First-principles data

At the SCAN level, spinel Ge2SiN4 (-1.5% isotropic strain within the (001) plane) shows a calculated band gap of 2.07 eV.
At the SOGGA level, NiCo2SrF8 (P2/m, no. 10) (remark: not the ground state) shows a net moment of 0.67 μB/atom.
At the GGA-PBEsol level, Al5RhTi2 (C2/m, no. 12) shows a lowest optical phonon at the zone centre (negative if imaginary) of -61.86 cm⁻¹.
According to MN12-SX, C8H14O4 (P1, no. 1) (P = 2 GPa) has a calculated band gap of 6.86 eV.